DFT results

Within LAK on r2SCAN geometries, an O atom (bonded to 3 In and 1 Ga; to 2 In and 1 Ga without the defect; 2.51 Å from the defect) at an O vacancy holding one H (charge -1; as H on metal; the missing O was bonded to 2 In and 1 Ga; nearest metals Ga at 1.9 Å, In at 2.0 Å, In at 2.2 Å, Zn at 3.3 Å and Zn at 3.4 Å) in low-density a-InGaZnO4 (ρ = 4.75 g/cm³) (remark: such values missed their lab check; a learned potential made the glass; the structure isn't a minimum in HSE06; metals trap two of the electrons, and in HSE06 such forms are almost never as stable as charge +1) is found to have a nuclear quadrupole coupling constant C_Q of ¹⁷O of 2.86 MHz. An O atom (bonded to 3 In and 1 Zn; 3.18 Å from the defect) at an O vacancy (charge +2; the missing O was bonded to 3 In and 1 Zn; nearest metals In at 2.2 Å, In at 2.6 Å, Zn at 2.7 Å, In at 2.7 Å and In at 3.3 Å) in amorphous In-Ga-Zn oxide (In:Ga:Zn = 2:1:1) was studied in HSE06 on r2SCAN geometries (remark: such values missed their lab check; a learned potential made the glass; includes a lasting rearrangement of the glass), where its nuclear quadrupole coupling constant C_Q of ¹⁷O equals 2.86 MHz. An O atom (bonded to 1 Ga and 2 Zn; 3.05 Å from the defect) at an O vacancy (charge +2; the missing O was bonded to 1 Ga and 2 Zn; nearest metals Zn at 1.9 Å, Ga at 2.4 Å, Zn at 2.5 Å, Ga at 2.8 Å and Zn at 3.6 Å) in non-crystalline In–Ga–Zn oxide with [In]:[Ga]:[Zn] = 1:3:6 was studied in LAK on r2SCAN geometries (remark: such values missed their lab check; a learned potential made the glass), where its nuclear quadrupole coupling constant C_Q of ¹⁷O equals -5.57 MHz. Within r2SCAN, an O atom (neighbours Ga at 1.86 Å (which has 3 O), Zn at 2.08 Å (4 O), In at 2.29 Å (6 O), In at 2.47 Å (6 O); 2.44 Å from the defect) at an O vacancy holding one H (charge +1; as H on metal; the missing O was bonded to 1 In and 3 Ga; nearest metals Ga at 1.6 Å, Ga at 2.3 Å, In at 2.4 Å, Ga at 2.5 Å and Ga at 3.1 Å) in non-crystalline In–Ga–Zn oxide with [In]:[Ga]:[Zn] = 1:3:2 (remark: such values missed their lab check; a learned potential made the glass) is found to have a nuclear quadrupole coupling constant C_Q of ¹⁷O of -1.35 MHz and an asymmetry ηQ of the quadrupole coupling tensor of 0.73. Within HSE06 on r2SCAN geometries, an O atom (bonded to 2 In and 1 Ga; 3.09 Å from the defect) at interstitial H (charge -1; as H on metal; nearest metals Ga at 1.7 Å, In at 2.0 Å, Ga at 3.1 Å, Ga at 3.2 Å and Ga at 3.2 Å) in amorphous In-Ga-O with In:Ga = 1:5 (remark: such values missed their lab check; a learned potential made the glass; usually not the lowest form at this charge; includes a lasting rearrangement of the glass) is found to have a nuclear quadrupole coupling constant C_Q of ¹⁷O of 5.58 MHz. Within r2SCAN, an O atom (bonded to 1 In and 2 Ga; 2.98 Å from the defect) at interstitial H (charge -1; as a hydroxyl; nearest metals Zn at 2.3 Å, Ga at 2.4 Å, Ga at 2.4 Å, In at 2.8 Å and In at 2.9 Å) in non-crystalline In–Ga–Zn oxide with [In]:[Ga]:[Zn] = 2:2:1 (remark: such values missed their lab check; a learned potential made the glass; it may ionize in a larger cell; metals trap two of the electrons, and in HSE06 such forms are almost never as stable as charge +1) is found to have a nuclear quadrupole coupling constant C_Q of ¹⁷O of 5.49 MHz and an asymmetry ηQ of the quadrupole coupling tensor of 0.74. An O atom (bonded to 2 In and 2 Ga at 1.86 to 2.44 Å) in amorphous In-Ga-O with In:Ga = 2:1 (defect-free quenched configuration #2) was studied in r2SCAN (remark: such values missed their lab check; a learned potential made the glass), where its nuclear quadrupole coupling constant C_Q of ¹⁷O equals 2.59 MHz and its asymmetry ηQ of the quadrupole coupling tensor equals 0.71. An O atom (bonded to 4 Zn; 3.32 Å from the defect) at interstitial H (charge +1; as a hydroxyl; nearest metals Zn at 2.4 Å, In at 2.8 Å, Zn at 2.8 Å, Zn at 2.8 Å and In at 2.9 Å) in amorphous In-Zn-O with In:Zn = 1:5 was studied in LAK on r2SCAN geometries (remark: such values missed their lab check; a learned potential made the glass; includes a lasting rearrangement of the glass), where its nuclear quadrupole coupling constant C_Q of ¹⁷O equals 1.41 MHz. Within LAK on r2SCAN geometries, an O atom (bonded to 3 In and 1 Zn; 3.42 Å from the defect) at an O vacancy (charge +2; the missing O was bonded to 3 In; nearest metals In at 2.4 Å, In at 2.6 Å, In at 2.9 Å, In at 2.9 Å and Zn at 3.2 Å) in non-crystalline In–Ga–Zn oxide with [In]:[Ga]:[Zn] = 10:1:1 (remark: such values missed their lab check; a learned potential made the glass) is found to have a nuclear quadrupole coupling constant C_Q of ¹⁷O of -2.25 MHz. An O atom (bonded to 2 Ga and 1 Zn at 1.87 to 1.97 Å) in amorphous In-Ga-Zn oxide (In:Ga:Zn = 1:2:1) (defect-free, quenched sample 4) was studied in r2SCAN with semicore states (remark: such values missed their lab check; a learned potential made the glass), where its nuclear quadrupole coupling constant C_Q of ¹⁷O equals 5.42 MHz. Within r2SCAN, an O atom (bonded to 2 In and 1 Ga at 1.84 to 2.07 Å) in non-crystalline In–Ga–Zn oxide with [In]:[Ga]:[Zn] = 4:1:1 (defect-free quenched configuration #2) (remark: such values missed their lab check; a learned potential made the glass) is found to have a nuclear quadrupole coupling constant C_Q of ¹⁷O of 5.30 MHz and an asymmetry ηQ of the quadrupole coupling tensor of 0.05. An O atom (bonded to 3 Ga; 2.98 Å from the defect) at interstitial H (charge -1; as H on metal; nearest metals Zn at 1.6 Å, Zn at 1.7 Å, Zn at 2.9 Å, Ga at 3.0 Å and Zn at 3.2 Å) in amorphous Ga-Zn oxide (Ga:Zn = 1:2) was studied in HSE06 on r2SCAN geometries (remark: such values missed their lab check; a learned potential made the glass; usually not the lowest form at this charge), where its nuclear quadrupole coupling constant C_Q of ¹⁷O equals 6.24 MHz.